DFT results

| Formula | Space group | System | Theory | Remark | Result |
|---|---|---|---|---|---|
| orthorhombic PtPdSi$_2$ | Pmc2$_1$ | - | DFT (PBEsol) | doubtful: it includes the strain energy of another functional's geometry | ΔH$_f$ -0.66 eV per atom |
| orthorhombic ordered Mg$_{0.25}$Zn$_{0.75}$O | Pmm2 | (001) biaxial strain, ε = -3% | DFT (PBEsol) | doubtful | ε(0) 8.6 |
| trigonal Zn$_4$Hg$_4$S$_7$Se | P3m1 | - | PW91 | doubtful: the gap is so narrow that the bands may be crossed or inverted | theoretical band gap 0.11 eV |
| orthorhombic ordered W$_{0.5}$Mo$_{0.5}$O$_3$ | Amm2 | under uniaxial strain of +3% in the [010] direction | RPBE | doubtful | harmonic mean of the directional hole effective masses 1.780 m_0 |